DFT results

the cesium magnesium tin sulfide Cs2MgSnS4 (I-42m, no. 121) was studied in DFT-LDA, where its computed energy gap equals 2.21 eV. Pb_In in indium gallium sulfide InGa5S6 (P3m1, no. 156) (1 in 4) was studied in HSE06+D3(BJ) (remark: doubtful: it includes the strain energy of another functional's geometry), where its energy of substitution equals 2.19 eV. FePtPdCu (I-4m2) was studied in r2SCAN meta-GGA, where its lattice parameter a equals 3.952 angstrom and its lattice constant c equals 6.958 angstrom. Within GW (G0W0@r2SCAN), S_O (next to 1 Pt and 2 Sn) in tin platinum oxide SnPtO4 (I41md, no. 109) (1 in 16) is found to have a computed largest E_g near the Fermi energy of 2.009 eV and a computed ε(lowest unoccupied) − ε(highest occupied) of 2.009 eV. Within rVV10, Bi_Sn in tin zirconium fluoride Sn2ZrF8 (C2/m, no. 12) (1 in 6) is found to have a total spin magnetic moment of the cell of 1 μB. Within MACE-MPA-0 (machine-learned potential), the niobium chromium germanide NbCr6Ge6 (P6/mmm, no. 191) is found to have a cell volume per atom of 14.0 A^3/atom. Within WC, a neutral Ca-on-Au antisite in CaAuZn2Ge (I4mm) (25-atom cell, from the pure elements) (remark: doubtful: it includes the strain energy of another functional's geometry) is found to have a formation energy of 1.89 eV. Within GGA-PBEsol, Br_F (site 3 of 3) in magnesium silver fluoride Mg2AgF5 (Cmcm, no. 63) (1 in 30) is found to have an energy of substitution of 2.85 eV. The (100) surface of Ti5Ge (Cmmm) (5.8 Å film) was studied in DFT-LDA, where its WF equals 3.84 eV. The (010) surface plane of Cd3 Pb1 Se2 Te2 (Amm2, no. 38) (10.1 Å film) was studied in HSE06 hybrid DFT, where its computed energy gap equals 2.19 eV. Neutral Al_Fe (next to 8 Fe) in D03 triiron aluminide (32-atom cell) was studied in PBEsol+DMFT, where its largest local d moment surviving at long times in the paramagnet equals 2.317 μB and its largest instantaneous d-electron local moment equals 2.608 μB. Within PET-OMat-S+D3(BJ) (machine-learned potential), Ti2Au2AlTl intermetallic (P-4m2, no. 115) is found to have a bulk elastic modulus of 116 GPa. YPd5Al2 intermetallic (I4/mmm, no. 139) was studied in GGA-PBEsol, where its density of states N(E) averaged over approximately E_F ± 0.2 eV equals 0.262 states/eV per atom. Within GGA-PBEsol, neutral As_Ga (site 1 of 3) in indium gallium aluminum arsenide InGa3Al4As8 (Pm, no. 6) (32-atom cell, from the pure elements) is found to have a formation energy of 1.75 eV. Neutral Va_Si (site 6 of 6) in Ge3 Si6 Sn1 (Cm, no. 8) (30-atom cell) was studied in vdW-DF-cx (remark: doubtful: the moment doesn't fit the electron count, so bands are partly filled on this k-mesh), where its total spin magnetic moment of the cell equals 0.620 μB and its largest local spin magnetic moment μ_spin equals 0.125 μB. As_Pd in A15 V3Pd (Pm-3n, no. 223) (12.5% As) was studied in GGA-PBEsol, where its density of states N(E) averaged over approximately E_F ± 0.4 eV equals 1.190 states/eV per atom. Mn_Cu in La2Pd2Cu intermetallic (C2/m, no. 12) (1 in 6) was studied in r2SCAN meta-GGA, where its energy of substitution equals 0.12 eV. Within HSE06 hybrid DFT, neutral Va_Te (site 3 of 9) in a sheet of Bi2 Sb2 Sc2 Te9 (30-atom cell) (remark: doubtful) is found to have an ionisation energy of 4.89 eV. the tin nickel selenide SnNi2Se3 (P-3m1, no. 164) was studied in GGA-PBEsol, where its lattice parameter a equals 7.082 angstrom, its lattice constant c equals 5.057 angstrom, its ρ equals 7.151 g/cc, its average nearest-neighbor distance equals 2.402 angstrom and its average distance d_avg from Se to the 3 nearest atoms equals 2.369 angstrom. WTe2 (tungsten ditelluride) (P-6m2, no. 187) was studied in GAM, where its computed minimum direct band gap equals 1.007 eV. Within r2SCAN meta-GGA, Co_Nb in niobium sulfide Nb3S4 (P63/m, no. 176) (1 in 12) is found to have a density of states N(E) averaged over approximately E_F ± 0.4 eV of 0.364 states/eV per atom, a spin polarisation of the electronic states near the Fermi level of -0.34 %, a total spin magnetic moment of the cell of 2.082 μB and a largest local spin magnetic moment μ_spin of 1.891 μB. Within r2SCAN+SOC, Ba4Sr3Ca2 intermetallic (C2/m, no. 12) is found to have a density of states N(E) averaged over approximately E_F ± 0.2 eV of 1.414 states/eV per atom. Si_P (site 2 of 6) in As2 Mo3 P6 W1 (Cm, no. 8) (1 in 18) was studied in r2SCAN meta-GGA, where its energy of substitution equals 0.63 eV. Within r2SCAN meta-GGA, neutral Va_W (next to 4 Mo and 4 W) in W3Mo intermetallic (P4/mmm, no. 123) (32-atom cell, W-rich) (remark: doubtful) is found to have a formation energy of 3.58 eV.